Simulation summary

yttrium ruthenium germanide Y2Ru3Ge5 (C2/c, monoclinic), Si-on-Ge substitution (4-fold site), 1 in 20 / SOGGA11 / calculated gap between filled and empty levels 0.000 eV
Pd2SnP (Pnma), (001) surface, 13.6 Å film / PBEsol / surface energy 1.43 J/m2
strontium rhodium arsenide SrRh6As4 (P-6m2, hexagonal), Sn-on-As substitution (9-fold site), 1 in 12 / rev-vdW-DF2 (remark: doubtful: it includes the strain energy of another functional's geometry) / substitution energy 0.91 eV
Sc4Ag2InAl (R-3m) / PET-OMat-S (machine-learned potential) / lowest optical phonon at the zone centre (negative if imaginary) 51.46 cm⁻¹
Zr4Rh3Co intermetallic (Pm, monoclinic) / HSE06 / density of states within about 0.4 eV of the Fermi level 0.454 states/eV per atom
Ta3V2Mo3 intermetallic (Immm, orthorhombic), (010)-oriented surface, 6.7 Å film / SevenNet-0 (machine-learned potential) / surface energy 2.66 J/m2
ZrMnFeP2 (I-4m2), neutral P-on-Mn antisite, 25-atom cell / HSE06 / density of states within about 0.4 eV of the Fermi level 0.330 states/eV per atom
potassium uranium bromide K2UBr6 (Fm-3m, cubic) / r2SCAN / largest spin moment on one atom 2.133 μB